Task: estimate the r²SCAN+SOC result for In substituting for Mg (site 1 of 2) in MgCd2ZnO4 (Cm) (1 in 4) (remark: doubtful: it includes the strain energy of another functional's geometry).
Answer: ΔE_sub 2.52 eV

Q: What does DFT-r2SCAN give for zinc on the platinum site (site 1 of 3) in orthorhombic CuLa2Pt4Si3 (C222, orthorhombic) (1 in 12)?
A: The ΔE_sub is 1.21 eV.

Task: estimate the SevenNet-0 (machine-learned potential) result for nickel on the platinum site in tetragonal CrPPdPt4 (P4/mmm, tetragonal) (1 in 16).
Answer: ΔE_sub -0.15 eV

Q: What does DFT-r2SCAN give for Al substituting for In in InGaBAs3 (Imm2) (1 in 5)?
A: The ΔE_sub is -0.78 eV.